- C4H9N7 (space group P21/m): HSE06+D3(BJ) E_form -0.02 eV atom⁻¹
- Sc2Ag2Cu2InSn (space group P-4m2): DFT-PBEsol E_form -0.34 eV atom⁻¹
- Li3Y3Pd2PtSi3 (space group Cc): PET-OMAD-S (machine-learned potential) E_form -0.75 eV atom⁻¹
- WCrPt2 (space group Cmmm): DFT-PBEsol (remark: not the ground state) E_form -0.16 eV atom⁻¹
- Ag2ClI (space group P3m1): DFT-PBEsol E_form -0.36 eV atom⁻¹
- U2Ta (space group P6/mmm): PET-OMat-S (machine-learned potential) E_form 0.07 eV atom⁻¹
- CuGa2Te4 (space group Aem2): DFT-PBEsol E_form -0.20 eV atom⁻¹
- C3F3BrN2S3 (space group P21/m): HSE06+D3(BJ) E_form -0.36 eV atom⁻¹
- BaSr4Mg4 (space group I4/mmm): DFT-PBEsol E_form 0.01 eV atom⁻¹
- L12 Mn3Ge (space group Pm-3m): TM E_form -0.18 eV atom⁻¹
- Hf5Ru4Co (space group P4/mmm): DFT-r2SCAN E_form -0.77 eV atom⁻¹
- Sr4AuCu3 (space group Pmm2): DFT-PBEsol E_form -0.21 eV atom⁻¹
- HfTiCl6 (space group Fm-3m): DFT-PBEsol E_form -1.63 eV atom⁻¹
- VSCl (space group C2/m): DFT (LDA) (remark: doubtful: it includes the strain energy of another functional's geometry) E_form -1.30 eV atom⁻¹
- BaNa2GeSSe3 (space group Cmm2): DFT-PBEsol E_form -1.12 eV atom⁻¹
- Mo3CoPt2Ni2 (space group Pmmm): DFT-PBEsol E_form -0.11 eV atom⁻¹